| formula | symmetry | system | theory | remark | result | experiment |
|---|---|---|---|---|---|---|
| MnFe2Pd | #47 | with the lattice vectors of MnFe2Ni | DFT-PBE | doubtful | net moment 0.56 μB per atom | - |
| cubic SrHfO3 | Pm-3m | at 6 GPa | DFT-PBE | - | lattice constant a 4.092 Å; density 7.614 g/cm³; mean distance to the nearest neighbour 2.215 Å; shortest distance from Hf to its first shell of neighbours 2.046 Å; longest distance from Hf to its first shell of neighbours 2.046 Å; change in volume -3.356 % | SrHfO3 (E2_1 (perovskite type), Pm-3m) at ambient pressure: a = 4.08 Å (listed as cubic, diffraction); SrHfO3 (orthorhombic perovskite, Pnma) at ambient pressure: density 7.6 g/cm³ |
| titanium mononitride | #225 | with the lattice vectors of ZrN | AM05 | - | density of states within about 0.2 eV of the Fermi level 0.576 states/eV per atom; mean Fermi velocity 5.543 10⁵ m/s; shear modulus (Hill average) 87.09 GPa; Young's modulus (Hill average) 196.8 GPa; elastic constant C11 155.4 GPa; elastic constant C12 55.26 GPa | unstrained TiN (cubic, Fm-3m): shear modulus 192 GPa; unstrained TiN (rock-salt, Fm-3m): Young's modulus 466 GPa |
| β-silicon nitride | #176 | at a pressure of 8 GPa | DFT-PBEsol | - | change in volume -3.064 % | - |
| IrTe2 | P-3m1 | +1% biaxial strain in the (0001) plane | r2SCAN+rVV10 | - | density of states within about 0.2 eV of the Fermi level 0.547 states/eV per atom; mean Fermi velocity 6.178 10⁵ m/s | - |
| Sr2ZrNbO6 | P4/mmm | started as P4mm | SCAN | - | density of states within about 0.2 eV of the Fermi level 0.228 states/eV per atom | - |
| BiMn2VO7 | #8 | under biaxial strain of +2% in the (001) plane | LAK | - | mean electron mass 0.87 electron masses | - |
| scandium niobate | #4 | - | DFT-PBEsol | - | density 5.183 g/cm³; mean distance to the nearest neighbour 2.000 Å; lattice constant a 5.006 Å; lattice constant b 5.049 Å; lattice constant c 5.196 Å; β of the conventional cell 99.99 ° | - |
| Ti4Ir5Ni | #123 | - | MACE-MPA-0 (machine-learned potential) | - | elastic constant C11 163.6 GPa; elastic constant C12 251.7 GPa; elastic constant C13 152.2 GPa; elastic constant C33 366.0 GPa; elastic constant C44 67.25 GPa | - |
| TaWC2 | #166 | under biaxial strain of -3% in the (10-10) plane | DFT-PBEsol | - | volume 10.2 Å³ per atom | - |
| TiSi2O6 | #5 | - | DFT-r2SCAN | doubtful | mean electron mass 6.64 electron masses | - |
| potassium tetrafluoroargentate(II) | #139 | under biaxial strain of +1.5% in the (110) plane, other dimensions fixed | DFT-r2SCAN | - | density of states within about 0.2 eV of the Fermi level 0.371 states/eV per atom; energy relative to the unstrained cell 1.666 meV/atom; mean in-plane stress, positive in tension 1.458 GPa | - |
| B4 zinc(II) oxide | - | +2.4% uniaxial deformation along [0001] | DFT-r2SCAN | - | lowest optical phonon at the zone centre (negative if imaginary) 91.62 cm⁻¹ | - |
| InAl5N6 | #8 | under biaxial strain of +2.4% in the (100) plane | CHGNet 0.3.0 (machine-learned potential) | - | volume 11.7 Å³ per atom | - |
| Pb2FeBiO6 | P4/mmm | - | LAK | - | net moment 0.45 μB per atom | - |
| barium iron tantalate | #123 | under biaxial strain of -2% in the (001) plane | DFT-PBE | not the ground state | density of states within about 0.2 eV of the Fermi level 0.223 states/eV per atom; spin polarisation near the Fermi level -55.09 %; largest spin moment on one atom 3.370 μB; energy relative to the unstrained cell 10.70 meV/atom; mean in-plane stress, positive in tension -6.016 GPa | - |
| ZrSnS3Se | #156 | - | SevenNet-l3i5 (machine-learned potential) | doubtful: it includes the strain energy of another functional's geometry | energy of formation -0.68 eV per atom | - |
| AgTiCo6C2 | #123 | - | MACE-MPA-0 (machine-learned potential) | - | lowest optical phonon at the zone centre (negative if imaginary) 82.70 cm⁻¹ | - |
| niobium phosphide | #187 | under biaxial strain of +1.5% in the (0001) plane | WC | - | density of states within about 0.2 eV of the Fermi level 0.298 states/eV per atom; mean Fermi velocity 3.216 10⁵ m/s | - |
| Pb2OF5 | #12 | - | mBJ | - | hole mass (harmonic mean over directions) 1.601 m_e | - |
| Zr3Ti2Si3 | #193 | - | DFT-PBE | - | density of states within about 0.4 eV of the Fermi level 0.610 states/eV per atom | - |
| Cd3Cu4O7 | #44 | - | AM05+U | - | net moment 0.16 μB per atom | - |
| ordered WS1.5Se0.5 | #164 | under biaxial strain of +2.4% in the (0001) plane, other dimensions fixed | PBE+D3(BJ) | - | energy relative to the unstrained cell 17.73 meV/atom; mean in-plane stress, positive in tension 6.258 GPa | - |
| H2MnFeO4 | Pmc21 | -1.5% uniaxial strain along [010] | DFT-r2SCAN | - | theoretical band gap 0.00 eV | - |
| AlBN2 | P3m1 | +1% biaxial strain in the (0001) plane | DFT-PBEsol | - | static permittivity 10.8 | - |
| BiVSi2S2 | #99 | - | DFT-PBE | - | energy of formation -0.08 eV per atom | - |
| CoPt4Ni3Si8 | #6 | - | TPSS | doubtful: it includes the strain energy of another functional's geometry | energy of formation -0.57 eV per atom | - |
| Ag3Ni3Sn2 | #25 | - | DFT-PBE | - | volume 16.1 Å³ per atom | - |
| GaSbSe3 | - | sheet | DFT-PBE | - | mean distance to the nearest neighbour 2.701 Å; height between the outermost atoms 6.467 Å; lattice constant a 3.912 Å; mean distance from the Ga site to its 6 nearest neighbours 2.699 Å | - |
| DyMnO3 | P63cm | - | PBE+U | - | energy of formation -3.07 eV per atom | - |
| Li4Cr3AlO8 | #5 | - | PBE+U | - | lattice constant a 10.25 Å; lattice constant b 5.842 Å; lattice constant c 5.073 Å; β of the conventional cell 109.3 ° | - |
| hcp tantalum metal | #194 | - | DFT (LDA) | - | density 16.92 g/cm³; mean distance to the nearest neighbour 2.844 Å; lattice constant a 2.844 Å; lattice constant c 5.071 Å; mean distance from the Ta site to its 12 nearest neighbours 2.932 Å | Ta (bcc, Im-3m): density 16654 kg/m³ (293 K) |